{"compound": "β-Si3N4(0001) slab capped with 6.0 NH2/nm² and 6.0 NH/nm²", "system": "etch step (*N)2(*NH)Si(CH3) + HF(g) → (*N)2(*NH)SiF + CH4(g) (HF replacing CH3), simulation box with 1.50 nm² in-plane area", "method": "transition-state theory on HSE06-D3(BJ)//r2SCAN+rVV10 with a CCSD(T) cluster correction", "remark": "r2SCAN+rVV10 missed its lab check on barriers; a higher saddle may lie on the way", "log10(r/s⁻¹) for barrier crossing per vacant site from the gas at 1 Torr and 250 °C": -13.7, "log10(r/s⁻¹) for barrier crossing per vacant site from the gas at 1 Torr and 600 °C": -6.9, "decadic logarithm of the barrier-crossing rate constant in s⁻¹ from the adsorbed state at 25 °C": -28.0, "decadic logarithm of the barrier-crossing rate constant in s⁻¹ from the adsorbed state at 250 °C": -10.2, "decadic logarithm of the barrier-crossing rate constant in s⁻¹ from the adsorbed state at 600 °C": -0.7}